Relaxed structures from a DFT study of S on C's site at the 30° Shockley partial in C (Fd-3m)

They can include metastable forms and reference structures, such as a clean host or a free molecule. Learned potentials proposed many of the starting structures, and made any amorphous part.

The defect in the dipole's cell (C575S), relaxed in r2SCAN:
576
Lattice="13.4648 -12.3769 0.6472 12.7765 12.3769 -0.4994 0 0 10.0687" pbc="T T T"
C 7.857 4.357 -0.157
C 7.857 5.919 -0.172
C 10.811 3.854 -0.055
C 16.615 4.389 -0.078
C 12.255 5.912 -0.053
C 16.607 5.919 -0.088
C 9.329 6.432 -0.108
C 18.052 6.436 -0.134
C 9.344 7.983 -0.09
C 9.4 1.785 -0.022
C 13.77 1.804 0.015
C 10.845 2.312 -0.015
C 15.204 2.327 -0.009
C 15.176 3.866 -0.043
C 12.264 4.371 -0.043
C 13.709 6.425 -0.05
C 13.718 7.964 -0.036
C 10.819 8.489 -0.042
C 15.169 8.474 -0.046
C 10.861 10.033 0.006
C 15.193 10.013 -0.01
C 12.333 10.548 0.031
C 8.114 -0.291 0.133
C 12.394 -0.259 0.089
C 9.505 0.239 0.077
C 13.825 0.26 0.071
C 8.14 -1.852 0.204
C 16.853 -1.772 0.183
C 18.385 -4.356 0.315
C 6.735 -3.94 0.307
C 6.734 -2.453 0.3
C 5.278 -4.426 0.37
C 19.867 -3.836 0.384
C 19.889 -2.263 0.372
C 3.851 -1.857 0.465
C 21.423 -1.773 0.589
C 3.885 -0.279 0.558
C 2.505 0.253 0.621
C 20.405 0.475 0.656
C 2.629 1.818 0.74
C 25.883 -0.26 0.763
C 21.649 -0.212 0.773
C 24.467 0.268 0.793
C 4.129 2.319 0.804
C 21.692 2.405 0.95
C 4.16 3.865 0.865
C 20.276 1.923 0.97
C 21.691 3.92 0.987
C 5.643 4.36 0.98
C 8.606 3.844 1.142
C 18.786 4.413 1.1
C 18.78 5.933 1.102
C 7.123 6.444 1.051
C 6.025 -0.435 1.2
C 7.181 1.747 1.156
C 8.636 2.296 1.189
C 17.367 2.348 1.206
C 12.999 3.857 1.226
C 17.347 3.884 1.171
C 10.068 4.367 1.181
C 14.445 4.375 1.215
C 10.061 5.915 1.17
C 14.435 5.912 1.204
C 11.525 6.427 1.2
C 15.882 6.426 1.183
C 11.538 7.971 1.218
C 15.888 7.958 1.192
C 13.001 8.482 1.233
C 14.57 -0.252 1.341
C 11.654 0.254 1.337
C 15.998 0.276 1.319
C 11.589 1.797 1.269
C 15.941 1.818 1.254
C 13.031 2.316 1.261
C 13.036 10.025 1.275
C 14.493 10.54 1.277
C 11.752 -10.54 1.374
C 13.208 -10.026 1.381
C 13.24 -8.482 1.425
C 14.702 -7.972 1.445
C 13.234 -3.856 1.443
C 13.199 -2.316 1.412
C 10.286 -1.814 1.418
C 14.642 -1.796 1.407
C 10.224 -0.27 1.362
C 7.345 0.204 1.351
C 10.355 -7.953 1.458
C 10.355 -6.423 1.473
C 14.713 -6.427 1.466
C 11.801 -5.91 1.457
C 16.178 -5.917 1.5
C 11.788 -4.373 1.45
C 16.169 -4.367 1.493
C 8.885 -3.881 1.493
C 17.636 -3.849 1.538
C 8.859 -2.344 1.463
C 17.607 -2.294 1.501
C 6.008 -1.908 1.548
S 19.182 -0.123 1.483
C 19.118 -6.451 1.625
C 7.455 -5.935 1.553
C 7.449 -4.416 1.551
C 19.125 -1.856 1.587
C 20.601 -4.369 1.698
C 4.556 -3.914 1.654
C 4.572 -2.391 1.669
C 22.083 -3.869 1.803
C 4.737 0.215 1.792
C 22.121 -2.322 1.86
C 23.616 -1.817 1.923
C 1.785 -0.269 1.861
C 0.367 0.26 1.897
C 23.727 -0.251 2.044
C 22.324 0.282 2.083
C 4.864 1.767 2.058
C 22.373 1.849 2.175
C 6.384 2.249 2.304
C 19.517 2.392 2.336
C 6.384 3.825 2.289
C 19.51 3.906 2.33
C 20.959 4.413 2.276
C 7.857 5.918 2.347
C 7.857 4.355 2.36
C 16.618 4.387 2.441
C 16.609 5.918 2.428
C 9.328 6.432 2.411
C 18.056 6.433 2.383
C 9.341 7.984 2.43
C 9.391 1.783 2.498
C 13.772 1.804 2.532
C 18.08 1.865 2.487
C 10.842 2.31 2.504
C 15.206 2.326 2.511
C 10.809 3.853 2.463
C 15.178 3.865 2.474
C 12.263 4.37 2.474
C 12.254 5.912 2.464
C 13.709 6.425 2.467
C 13.72 7.966 2.481
C 10.816 8.489 2.477
C 15.174 8.476 2.47
C 10.854 10.033 2.527
C 15.206 10.017 2.505
C 13.913 -10.549 2.626
C 12.399 -0.259 2.605
C 16.694 -0.241 2.615
C 9.466 0.241 2.608
C 13.829 0.26 2.588
C 12.326 10.548 2.551
C 11.041 -10.018 2.659
C 15.385 -10.034 2.653
C 11.066 -8.477 2.699
C 15.422 -8.491 2.705
C 12.518 -7.966 2.694
C 12.526 -6.426 2.711
C 9.626 -5.92 2.746
C 13.981 -5.914 2.719
C 9.615 -4.388 2.739
C 13.969 -4.372 2.712
C 11.055 -3.865 2.709
C 15.423 -3.857 2.729
C 11.023 -2.324 2.678
C 15.385 -2.315 2.692
C 8.118 -1.834 2.726
C 12.458 -1.803 2.658
C 16.831 -1.788 2.709
C 8.023 -0.3 2.661
C 18.05 0.321 2.701
C 16.898 -7.988 2.756
C 8.181 -6.442 2.785
C 16.91 -6.437 2.778
C 18.381 -5.927 2.848
C 18.381 -4.368 2.839
C 6.716 -3.898 2.829
C 6.7 -2.353 2.821
C 5.276 -4.418 2.888
C 19.863 -3.855 2.922
C 19.873 -2.305 2.924
C 3.886 -1.857 2.979
C 21.395 -1.79 3.116
C 3.99 -0.299 3.062
C 2.551 0.248 3.12
C 25.868 -0.261 3.286
C 21.523 -0.237 3.313
C 24.446 0.267 3.32
C 2.64 1.812 3.251
C 4.134 2.311 3.316
C 20.176 0.36 3.367
C 4.163 3.862 3.379
C 20.229 1.861 3.537
C 21.66 2.372 3.476
C 21.675 3.9 3.508
C 5.644 4.357 3.497
C 18.788 4.401 3.623
C 18.783 5.926 3.619
C 7.122 6.441 3.572
C 7.159 1.739 3.683
C 8.629 2.29 3.708
C 17.361 2.358 3.742
C 8.602 3.841 3.66
C 12.999 3.857 3.743
C 17.344 3.886 3.696
C 10.067 4.365 3.698
C 14.445 4.374 3.732
C 10.061 5.913 3.687
C 14.435 5.911 3.721
C 11.525 6.426 3.717
C 15.881 6.425 3.7
C 11.538 7.97 3.734
C 15.886 7.955 3.71
C 13.002 8.482 3.749
C 11.656 0.253 3.846
C 11.59 1.797 3.784
C 15.935 1.817 3.781
C 13.031 2.316 3.778
C 13.038 10.024 3.789
C 14.496 10.54 3.789
C 11.741 -10.543 3.895
C 13.202 -10.026 3.899
C 13.236 -8.484 3.943
C 13.195 -2.318 3.93
C 10.287 -1.815 3.93
C 14.636 -1.8 3.928
C 10.231 -0.269 3.869
C 14.558 -0.254 3.871
C 18.915 -0.225 3.902
C 7.269 0.203 3.935
C 15.976 0.269 3.858
C 10.345 -7.965 3.977
C 14.699 -7.973 3.962
C 10.35 -6.43 3.991
C 14.71 -6.429 3.983
C 11.798 -5.914 3.974
C 16.174 -5.919 4.018
C 11.785 -4.376 3.968
C 16.164 -4.372 4.011
C 8.885 -3.883 4.003
C 13.231 -3.859 3.961
C 8.861 -2.345 3.974
C 17.596 -2.306 4.016
C 19.117 -6.454 4.143
C 7.455 -5.939 4.06
C 7.449 -4.418 4.057
C 17.627 -3.853 4.055
C 19.058 -1.767 4.062
C 20.597 -4.374 4.221
C 4.552 -3.918 4.175
C 4.562 -2.398 4.204
C 5.983 -1.904 4.157
C 22.077 -3.869 4.325
C 22.107 -2.317 4.384
C 23.602 -1.816 4.442
C 1.795 -0.27 4.365
C 4.659 0.221 4.375
C 0.375 0.26 4.4
C 5.97 -0.432 4.522
C 23.691 -0.252 4.565
C 22.253 0.289 4.621
C 4.843 1.777 4.587
C 22.35 1.846 4.701
C 6.377 2.26 4.825
C 6.381 3.828 4.808
C 20.956 4.411 4.796
C 19.523 2.355 4.871
C 19.514 3.894 4.858
C 7.857 4.355 4.878
C 7.857 5.917 4.864
C 16.607 5.919 4.946
C 9.328 6.431 4.928
C 18.054 6.432 4.898
C 9.342 7.983 4.946
C 9.399 1.784 5.012
C 18.103 1.835 4.991
C 10.844 2.312 5.019
C 15.201 2.326 5.029
C 10.81 3.854 4.979
C 15.175 3.866 4.992
C 12.264 4.37 4.991
C 16.615 4.39 4.959
C 12.254 5.911 4.981
C 13.709 6.425 4.984
C 13.719 7.964 4.997
C 10.818 8.488 4.992
C 15.169 8.474 4.987
C 10.857 10.031 5.04
C 15.194 10.013 5.023
C 13.916 -10.549 5.138
C 12.39 -0.26 5.124
C 16.74 -0.246 5.127
C 9.505 0.239 5.112
C 13.818 0.259 5.109
C 18.171 0.286 5.11
C 13.767 1.804 5.051
C 12.331 10.547 5.063
C 11.031 -10.022 5.179
C 15.388 -10.035 5.166
C 11.061 -8.481 5.217
C 15.424 -8.492 5.219
C 12.516 -7.968 5.211
C 12.524 -6.428 5.228
C 13.979 -5.915 5.236
C 13.967 -4.373 5.23
C 11.052 -3.865 5.226
C 15.421 -3.858 5.246
C 11.019 -2.324 5.196
C 15.384 -2.315 5.21
C 8.14 -1.853 5.238
C 12.454 -1.804 5.176
C 16.831 -1.79 5.224
C 8.114 -0.291 5.167
C 16.898 -7.989 5.272
C 8.178 -6.439 5.302
C 16.909 -6.437 5.294
C 9.624 -5.92 5.263
C 9.612 -4.386 5.255
C 6.735 -3.941 5.34
C 6.734 -2.454 5.333
C 18.381 -5.926 5.365
C 5.279 -4.428 5.402
C 18.378 -4.363 5.354
C 19.853 -3.834 5.428
C 19.848 -2.26 5.417
C 3.851 -1.857 5.498
C 21.374 -1.77 5.641
C 3.886 -0.279 5.59
C 2.507 0.253 5.653
C 25.881 -0.262 5.79
C 24.461 0.266 5.823
C 2.63 1.818 5.773
C 4.129 2.319 5.838
C 21.502 -0.217 5.894
C 4.16 3.865 5.899
C 21.664 2.387 6.011
C 21.68 3.91 6.03
C 5.643 4.36 6.015
C 20.225 1.906 6.134
C 18.782 4.419 6.135
C 18.779 5.936 6.132
C 7.121 6.446 6.086
C 6.025 -0.435 6.233
C 7.181 1.746 6.19
C 8.636 2.296 6.223
C 17.365 2.349 6.243
C 8.606 3.843 6.176
C 17.344 3.886 6.204
C 10.069 4.366 6.215
C 14.444 4.376 6.249
C 10.062 5.914 6.204
C 14.434 5.913 6.238
C 11.526 6.426 6.234
C 15.881 6.428 6.216
C 15.887 7.959 6.225
C 11.588 1.797 6.304
C 15.938 1.816 6.29
C 13.029 2.317 6.296
C 12.998 3.858 6.26
C 11.54 7.97 6.25
C 13.002 8.482 6.266
C 13.039 10.024 6.307
C 14.495 10.539 6.309
C 11.748 -10.542 6.408
C 13.206 -10.027 6.413
C 13.195 -2.317 6.447
C 14.636 -1.799 6.443
C 10.223 -0.27 6.396
C 14.564 -0.254 6.379
C 18.88 -0.205 6.379
C 7.345 0.204 6.385
C 11.652 0.253 6.372
C 15.988 0.268 6.357
C 13.238 -8.484 6.458
C 10.348 -7.959 6.495
C 14.701 -7.973 6.479
C 10.352 -6.427 6.508
C 14.711 -6.429 6.5
C 11.799 -5.912 6.491
C 16.175 -5.918 6.535
C 11.786 -4.375 6.485
C 16.165 -4.37 6.528
C 8.885 -3.881 6.526
C 13.231 -3.858 6.478
C 8.859 -2.344 6.497
C 17.595 -2.3 6.529
C 10.285 -1.814 6.453
C 20.211 0.436 6.486
C 7.454 -5.934 6.586
C 7.449 -4.415 6.584
C 17.628 -3.848 6.572
C 6.008 -1.907 6.581
C 19.052 -1.75 6.567
C 19.117 -6.451 6.66
C 20.596 -4.364 6.731
C 4.556 -3.913 6.686
C 4.572 -2.39 6.702
C 22.08 -3.868 6.837
C 4.737 0.215 6.826
C 22.112 -2.321 6.893
C 1.79 -0.269 6.891
C 0.376 0.26 6.924
C 23.617 -1.819 6.951
C 23.745 -0.254 7.062
C 22.357 0.277 7.122
C 4.864 1.767 7.093
C 22.39 1.856 7.214
C 6.384 2.249 7.339
C 6.384 3.825 7.323
C 20.958 4.428 7.313
C 19.503 2.458 7.378
C 19.499 3.946 7.374
C 7.858 4.355 7.394
C 7.857 5.919 7.379
C 9.329 6.431 7.444
C 18.053 6.442 7.414
C 9.391 1.783 7.533
C 18.09 1.858 7.495
C 10.841 2.31 7.538
C 15.204 2.327 7.543
C 10.809 3.853 7.497
C 15.176 3.867 7.507
C 12.263 4.37 7.509
C 16.615 4.392 7.472
C 12.255 5.912 7.498
C 16.607 5.922 7.461
C 13.71 6.426 7.501
C 9.344 7.983 7.461
C 13.72 7.966 7.514
C 10.82 8.488 7.508
C 15.174 8.477 7.504
C 15.206 10.018 7.539
C 12.398 -0.259 7.64
C 16.718 -0.238 7.635
C 9.465 0.241 7.642
C 13.827 0.26 7.622
C 18.112 0.292 7.578
C 13.77 1.804 7.566
C 10.862 10.03 7.554
C 12.334 10.547 7.579
C 13.918 -10.548 7.657
C 11.051 -10.014 7.693
C 15.388 -10.033 7.685
C 11.07 -8.474 7.733
C 15.424 -8.49 7.738
C 12.521 -7.964 7.727
C 12.527 -6.424 7.745
C 13.969 -4.371 7.747
C 11.055 -3.863 7.743
C 11.023 -2.324 7.713
C 15.385 -2.313 7.727
C 12.458 -1.803 7.693
C 16.83 -1.784 7.737
C 8.022 -0.299 7.695
C 16.899 -7.986 7.79
C 8.182 -6.433 7.819
C 16.911 -6.434 7.812
C 9.627 -5.916 7.78
C 13.982 -5.912 7.753
C 9.616 -4.385 7.773
C 15.423 -3.855 7.763
C 8.117 -1.833 7.76
C 18.383 -5.922 7.881
C 5.275 -4.414 7.92
C 18.382 -4.358 7.869
C 6.715 -3.896 7.862
C 19.859 -3.829 7.94
C 6.7 -2.351 7.855
C 19.863 -2.256 7.926
C 3.886 -1.856 8.013
C 21.404 -1.775 8.145
C 3.99 -0.299 8.096
C 2.553 0.248 8.154
C 20.27 0.443 8.231
C 25.888 -0.261 8.308
C 21.599 -0.219 8.345
C 24.482 0.268 8.338
C 2.641 1.813 8.285
C 4.134 2.311 8.35
C 4.164 3.863 8.413
C 21.684 2.4 8.506
C 21.689 3.921 8.54
C 5.644 4.359 8.53
C 20.252 1.924 8.551
C 7.123 6.446 8.601
C 7.159 1.739 8.717
C 8.629 2.291 8.743
C 8.602 3.841 8.694
C 17.343 3.894 8.719
C 10.067 4.365 8.732
C 18.78 4.436 8.653
C 10.061 5.913 8.721
C 18.777 5.945 8.652
C 15.881 6.426 8.734
C 15.886 7.956 8.745
C 18.955 -0.184 8.801
C 11.591 1.798 8.819
C 15.939 1.821 8.807
C 13.031 2.317 8.812
C 17.363 2.362 8.752
C 12.999 3.858 8.777
C 14.444 4.375 8.766
C 14.434 5.912 8.756
C 11.526 6.426 8.751
C 11.54 7.97 8.768
C 13.003 8.482 8.783
C 13.04 10.025 8.823
C 14.497 10.54 8.824
C 11.76 -10.538 8.924
C 13.211 -10.023 8.931
C 10.231 -0.269 8.904
C 14.566 -0.251 8.898
C 11.657 0.254 8.88
C 15.989 0.274 8.873
C 13.242 -8.48 8.976
C 10.355 -7.952 9.01
C 14.703 -7.97 8.996
C 10.355 -6.422 9.025
C 14.713 -6.426 9.017
C 11.801 -5.909 9.009
C 11.788 -4.372 9.002
C 16.17 -4.364 9.044
C 8.886 -3.88 9.038
C 13.234 -3.856 8.996
C 8.861 -2.343 9.008
C 13.198 -2.315 8.965
C 17.609 -2.285 9.041
C 10.287 -1.813 8.964
C 14.641 -1.796 8.961
C 7.269 0.203 8.97
C 7.455 -5.93 9.094
C 16.178 -5.914 9.052
C 7.45 -4.413 9.091
C 17.637 -3.84 9.087
C 19.075 -1.727 9.069
C 19.119 -6.45 9.175
C 20.601 -4.365 9.244
C 4.551 -3.916 9.21
C 4.561 -2.397 9.239
C 5.982 -1.904 9.192
C 22.085 -3.868 9.352
C 22.125 -2.321 9.406
C 1.798 -0.269 9.401
C 4.658 0.221 9.41
C 0.38 0.261 9.435
C 23.624 -1.817 9.466
C 5.969 -0.432 9.557
C 23.754 -0.251 9.569
C 22.365 0.284 9.61
C 4.843 1.777 9.622
C 22.391 1.858 9.718
C 6.381 3.829 9.841
C 20.962 4.428 9.825
C 6.377 2.261 9.859
C 19.528 2.424 9.857
C 19.51 3.931 9.873
C 18.167 0.346 10.033
C 18.11 1.869 9.993
C 16.755 -0.226 10.142
C 13.919 -10.548 10.173
C 11.053 -10.012 10.206
C 15.39 -10.034 10.201
C 11.073 -8.472 10.248
C 12.523 -7.963 10.244
C 11.021 -2.322 10.23
C 15.396 -2.306 10.244
C 12.456 -1.802 10.21
C 15.425 -8.49 10.254
C 16.9 -7.987 10.306
C 8.182 -6.429 10.335
C 12.529 -6.423 10.263
C 16.912 -6.434 10.328
C 9.627 -5.913 10.297
C 13.984 -5.91 10.27
C 9.615 -4.383 10.29
C 13.972 -4.368 10.264
C 11.054 -3.862 10.261
C 15.429 -3.851 10.28
C 18.384 -5.922 10.398
